Crystal & Space group & Method & Result \\
\hline
BiGa$_{2}$Se$_{4}$ & P4/nnc & r2SCAN+rVV10 & lattice thermal conductivity κ$_{a}$ at 300 K from r2SCAN BTE calculations 2.22 W/(m K); phonon thermal conductivity along b at 300 K from r²SCAN Boltzmann transport calculations 2.22 W/(m K); c-axis lattice thermal conductivity at 300 K from the Boltzmann transport equation with r2SCAN 4.71 W/(m K); thermal-conductivity-weighted median phonon mean free path at 300 K from r2SCAN BTE calculations 55.2 nm; isotropic average of the lattice thermal conductivity tensor at 300 K without isotopic disorder (phonon Boltzmann equation, r2SCAN meta-GGA) 3.14 W/(m K); r2SCAN BTE 4ph share of heat-carrying phonon scattering at T = 300 K 6.9 % \\
CsCaInO$_{3}$ & Cmcm & r²SCAN & mass density 4.57 g/cm^3; cohesive energy per atom 4.33 eV per atom \\